With ωB97M-V//ωB97X-D3(BJ), we obtain for the gas-phase dissociation CuCp(NCMe)⁻ (rearranged) → CuCp⁻ + MeCN (NCMe: acetonitrile) (remark: not checked against measurements; a structure keeps a stray imaginary mode) a dissociation energy D_0 of 0.70 eV.

Calculations on the gas-phase dissociation GeHEt⁺ → GeH + C2H5⁺ with ωB97M-V//ωB97X-D3(BJ) (remark: not checked against measurements) yield a dissociation energy D_0 of 2.35 eV.

With ωB97M-V//ωB97X-D3(BJ), we obtain for the dissociation of gaseous SiF2I2⁺ into SiFI2 and F⁺ (remark: not checked against measurements) a dissociation energy D_0 of 14.08 eV.

With ωB97M-V//ωB97X-D3(BJ), we obtain for the gas-phase dissociation RuCp(allyl)⁻ → Ru(allyl) + Cp⁻ (remark: not checked against measurements) a dissociation energy D_0 of 3.19 eV.

With ωB97M-V//ωB97X-D3(BJ), we obtain for the gas-phase dissociation Pt(MeCp)Me⁻ (rearranged) → PtMe + MeCp⁻ (remark: not checked against measurements) a dissociation energy D_0 of 2.19 eV.

Calculations on the gas-phase dissociation Al(SiCl3)Cl2⁻ → AlCl2⁻ + SiCl3 with ωB97M-V//ωB97X-D3(BJ) (remark: not checked against measurements) yield a dissociation energy D_0 of 2.39 eV.

Calculations on the gas-phase dissociation Ru(allyl)I(CO)2⁻ → RuI(CO)2 + allyl⁻ with ωB97M-V//ωB97X-D3(BJ) (remark: not checked against measurements) yield a dissociation energy D_0 of 4.04 eV.

Calculations on the gas-phase dissociation Si(OMe)2(OiPr)⁺ → Si(OMe)(OiPr)⁺ + OCH3 with ωB97M-V//ωB97X-D3(BJ) (remark: not checked against measurements) yield a dissociation energy D_0 of 5.22 eV.

With ωB97M-V//ωB97X-D3(BJ), we obtain for the gas-phase dissociation IrF(CO)2⁻ → IrF(CO)⁻ + CO (remark: not checked against measurements) a dissociation energy D_0 of 1.08 eV.

With ωB97M-V//ωB97X-D3(BJ), we obtain for the gas-phase dissociation Si(iPr)F3⁺ → Si(iPr)F2 + F⁺ (remark: not checked against measurements) a dissociation energy D_0 of 14.22 eV.

With ωB97M-V//ωB97X-D3(BJ), we obtain for gas-phase cleavage of the parent ion TiF$_2$Cl⁺ into the fragment ion TiFCl⁺ and atomic F (remark: not checked against measurements) a dissociation energy D_0 of 4.75 eV.

With ωB97M-V//ωB97X-D3(BJ), we obtain for ScOBr⁻(g) → ScBr⁻(g) + O(g) (remark: not checked against measurements) a dissociation energy D_0 of 7.08 eV.

With ωB97M-V//ωB97X-D3(BJ), we obtain for the gas-phase dissociation of the loosely bound CF3OCHF2⁻ complex into CF3OCF2⁻ and H (parent molecule: difluoromethyl trifluoromethyl ether) (remark: not checked against measurements) a dissociation energy D_0 of 2.59 eV.

With ωB97M-V//ωB97X-D3(BJ), we obtain for the gas-phase dissociation AlCl2(OiPr)⁺ → AlCl(OiPr) + Cl⁺ (remark: not checked against measurements) a dissociation energy D_0 of 8.30 eV.

With ωB97M-V//ωB97X-D3(BJ), we obtain for formation of separated GaCl⁻ and H$_2$O from the weakly bound fragment complex GaCl(OH$_2$)⁻ in the gas phase (remark: not checked against measurements) a dissociation energy D_0 of 0.41 eV.

With ωB97M-V//ωB97X-D3(BJ), we obtain for the gas-phase dissociation BiI⁻ → Bi⁻ + I (remark: not checked against measurements; a ground state's spin is unsure) a dissociation energy D_0 of 2.76 eV.

With ωB97M-V//ωB97X-D3(BJ), we obtain for the gas-phase dissociation IrMeF2⁻ → IrMeF⁻ (rearranged) + F (remark: not checked against measurements; unsure, as CCSD(T) disagrees; a ground state's spin is unsure) a dissociation energy D_0 of 4.70 eV.

Calculations on the gas-phase dissociation SiF(OMe)⁺ → Si(OMe)⁺ + F with ωB97M-V//ωB97X-D3(BJ) (remark: not checked against measurements) yield a dissociation energy D_0 of 3.05 eV.

Calculations on YCl$_3$(AsH$_3$)⁻(g) → YCl$_2$(AsH$_3$)⁻(g) + Cl(g) with ωB97M-V//ωB97X-D3(BJ) (remark: not checked against measurements; a ground state's spin is unsure) yield a dissociation energy D_0 of 5.36 eV.

With ωB97M-V//ωB97X-D3(BJ), we obtain for the Sc(SH)$_2$ + SH⁺ product channel in the gas-phase dissociation of Sc(SH)$_3$⁺ (remark: not checked against measurements) a dissociation energy D_0 of 5.20 eV.

With ωB97M-V//ωB97X-D3(BJ), we obtain for gas-phase cleavage of the parent ion AsOCl⁺ into the fragment ion AsCl⁺ and atomic O (remark: not checked against measurements) a dissociation energy D_0 of 3.33 eV.

Calculations on WOBr3⁻(g) → WBr3(g) + O⁻(g) with ωB97M-V//ωB97X-D3(BJ) (remark: not checked against measurements) yield a dissociation energy D_0 of 8.13 eV.

Calculations on gas-phase bond cleavage in GeF$_2$(OH)$_2$⁻ yielding GeF(OH)$_2$ + F⁻ with ωB97M-V//ωB97X-D3(BJ) (remark: not checked against measurements) yield a dissociation energy D_0 of 2.79 eV.

With ωB97M-V//ωB97X-D3(BJ), we obtain for the gas-phase dissociation W(SiMe3)F5⁺ (rearranged) → W(SiMe3)F4 + F⁺ (remark: not checked against measurements) a dissociation energy D_0 of 14.99 eV.